First-principles data

tetragonal cesium sulfide (Cs2S) [I4/mcm]; r²SCAN+rVV10; net magnetic moment 0.00 μB per atom
triclinic Rb6In2NHS5 [P1]; r²SCAN+rVV10; volume 28.7 Å³ per atom
CsAgZrTe2S [P21/m]; r²SCAN+rVV10; bulk modulus 32 GPa
tetragonal HfZr2Si2 [P4/mbm]; DFT (r2SCAN); net magnetic moment 0.00 μB per atom
hexagonal Ca2IrGe3 [P6/mmm]; DFT (PBEsol); density 6.32 g/cm³; energy above competing phases 83 meV/atom; states at Fermi level 0.59 per eV per atom
rhombohedral NdPaO4 [R-3m]; DFT (r2SCAN); volume 13.8 Å³ per atom
Rb2Ag2PdTe3 [P21/m]; r²SCAN+rVV10; density 6.17 g/cm³; energy above competing phases 61 meV/atom; cohesive energy 3.09 eV/atom; states at Fermi level 0.32 per eV per atom
rhombohedral YBiO3 [R3c], neutral O monovacancy (V_O); DFT (r2SCAN); change of the net moment by a vacancy 0.00 μB
hexagonal Cs2MgAuAs [P63/mmc]; DFT (r2SCAN); formation energy -0.52 eV per atom
wolframite-type nickel molybdate, (111) slab; DFT (r2SCAN); surface energy 0.76 J/m²
ZnTi3N2 [P63/mmc], (20-23) surface; DFT (r2SCAN); surface energy 1.98 J/m²
Ga(SO4)F [C2/c]; G0W0@r²SCAN (with r²SCAN's spin-orbit coupling added); calculated least direct gap by G0W0 with spin-orbit coupling 8.41 eV; calculated excess of the least direct gap over the band gap by G0W0 with spin-orbit coupling 0.00 eV
Hg6Si2O7 [C2/m]; DFT (r2SCAN); calculated band gap 1.80 eV
tetragonal Mo13As2 [I4/mmm]; DFT (r2SCAN); bulk modulus 170 GPa
tetragonal copper(I) vanadate (Cu3VO4) [I-42m]; r²SCAN+U; density 5.52 g/cm³; energy above competing phases 63 meV/atom
chalcopyrite AgFeSe2 [I-42d]; DFT (r2SCAN); net magnetic moment 0.00 μB per atom
orthorhombic Fe3Ir5 [Cmmm]; DFT (r2SCAN); formation energy -0.12 eV per atom
monoclinic Nd5NSe4 [P21/m]; DFT (r2SCAN); formation energy -1.98 eV per atom
trigonal KY2SbTe2 [P-3m1], (0001) slab; r²SCAN+rVV10; surface energy 0.53 J/m²
hexagonal Ir2CuB [P63/mmc], (0001) slab, slab: large; DFT (r2SCAN); adsorption energy of H2O by r2SCAN -0.56 eV; adsorption energy of NH3 by r2SCAN -1.21 eV; adsorption energy of H2O less that of NH3 by r2SCAN 0.65 eV
triclinic Y23AgAl8O48 [P1]; DFT (r2SCAN); volume 13.0 Å³ per atom
monoclinic ZnHfTa2O8 [C2/c]; DFT (r2SCAN); calculated band gap 4.50 eV
tetragonal BaTi4O3N3 [I4/mmm], compare: mixture; PBEsol against the same mixture relaxed again; energy in PBEsol above the mixture of its competing phases 67 meV per atom
rhombohedral Cu7Si6O18 [R3]; DFT (r2SCAN) (remark: the magnetic order is undecided); largest atomic moment 0.61 μB; magnetisation 0.12 T; size of the spin polarisation at Fermi level 100 %; lead of parallel spins over the best other order 1 meV per magnetic atom